1. CuGaS₂ (P3m1), (112̄0) slab, 7.5 Å thick film: DFT (LDA) (remark: doubtful: it includes the strain energy of another functional's geometry) specific surface energy 0.49 J/m^2
2. HfZrO4 (I41/a), (110) surface, 5.4 Å film: DFT-PBEsol specific surface energy 1.77 J/m^2
3. HfTaC₂ (R3̄m), (101̄0) slab, 3.7 Å thick film: PET-OMAD-S (machine-learned potential) specific surface energy 3.13 J/m^2
4. lautite (CuAsS) (Pnma), (100) surface, 22.9 Å film: DFT (r2SCAN) (remark: doubtful: it includes the strain energy of another functional's geometry) specific surface energy 0.44 J/m^2